According to DFT (r2SCAN), Au2InSr3 [P4/mmm, No. 123] has a unscreened plasma energy of free electrons of 4.78 eV, a least unscreened plasma energy over polarisations of 3.80 eV, a lowest plasmon of 9.90 eV, a plasmonic quality −ε1/ε2 at 633 nm of 0.97, a sunlight absorbed by an opaque piece of 35 % and a daylight through a 10 nm film of 54 %.
According to DFT (r2SCAN), Er2RhSi3 [P63/mmc, No. 194] has a unscreened plasma energy of free electrons of 2.92 eV, a least unscreened plasma energy over polarisations of 2.84 eV, a lowest plasmon of 16.74 eV, a sunlight absorbed by an opaque piece of 48 %, a daylight through a 10 nm film of 24 % and a width of hyperbolic range of 0.00 eV.
At the DFT (r2SCAN) level, MgAg2In [P4/mmm] shows a unscreened plasma energy of free electrons of 7.28 eV, a least unscreened plasma energy over polarisations of 6.56 eV, a lowest plasmon of 9.33 eV, a plasmonic quality −ε1/ε2 at 633 nm of 0.57, a sunlight absorbed by an opaque piece of 23 % and a daylight through a 10 nm film of 17 %.
According to DFT (r2SCAN), Sr4Au5Zn2 [P2/m] has a unscreened plasma energy of free electrons of 3.98 eV, a least unscreened plasma energy over polarisations of 3.77 eV, a lowest plasmon of 8.04 eV, a plasmonic quality −ε1/ε2 at 633 nm of 0.66, a sunlight absorbed by an opaque piece of 38 % and a daylight through a 10 nm film of 43 %.
At the DFT (r2SCAN) level, Y2Pd2Si [C2/c] shows a unscreened plasma energy of free electrons of 2.07 eV, a least unscreened plasma energy over polarisations of 1.95 eV, a lowest plasmon of 13.88 eV, a plasmonic quality −ε1/ε2 at 633 nm of 0.13, a sunlight absorbed by an opaque piece of 45 % and a daylight through a 10 nm film of 29 %.
According to DFT (r2SCAN), AsBiSc2Zr2 [I4mm, No. 107] has a unscreened plasma energy of free electrons of 3.24 eV, a least unscreened plasma energy over polarisations of 2.30 eV, a lowest plasmon of 16.70 eV, a sunlight absorbed by an opaque piece of 47 %, a daylight through a 10 nm film of 33 % and a width of hyperbolic range of 0.00 eV.
At the DFT (r2SCAN) level, GaSi3W2 [P4mm, No. 99] shows a unscreened plasma energy of free electrons of 3.65 eV, a least unscreened plasma energy over polarisations of 2.30 eV, a lowest plasmon of 21.13 eV, a sunlight absorbed by an opaque piece of 55 %, a daylight through a 10 nm film of 28 % and a width of hyperbolic range of 0.00 eV.
According to DFT (r2SCAN), BaLaMg2 [P4/mmm, No. 123] has a unscreened plasma energy of free electrons of 3.13 eV, a least unscreened plasma energy over polarisations of 2.70 eV, a lowest plasmon of 9.28 eV, a plasmonic quality −ε1/ε2 at 633 nm of 0.25, a sunlight absorbed by an opaque piece of 42 % and a daylight through a 10 nm film of 34 %.